DFT results

* 2H-AlN, Sr at the Al position, charge +1, spin 1, about Cs symmetry, nucleus: Al with 4 N at 1.87 to 1.90 Å, 4.5 Å from the atom with the most spin, mean of 2 alike: DFT-HSE06 ²⁷Al quadrupolar coupling constant -2.18 MHz, η_EFG 0.67, Voronoi spin population of the atom 0.005 electrons, integrated s spin density inside the atomic PAW sphere 0.001 electrons, p-orbital spin population in the atom's PAW sphere 0.004 electrons, d-projected spin magnetization within the atom's PAW sphere 0.001 electrons
* alpha-Al2O3 in R-3c, Ca-Ga pair (Ca_Al–Ga_Al), charge 0, spin 1/2, about C1 symmetry, nucleus: Al with 6 O at 1.85 to 1.97 Å, 1.87 Å from the atom with the most spin: DFT-HSE06 ²⁷Al quadrupolar coupling constant -1.51 MHz, η_EFG 0.88, Voronoi spin population of the atom -0.005 electrons, integrated s spin density inside the atomic PAW sphere -0.002 electrons, p-orbital spin population in the atom's PAW sphere -0.003 electrons, d-projected spin magnetization within the atom's PAW sphere -0.001 electrons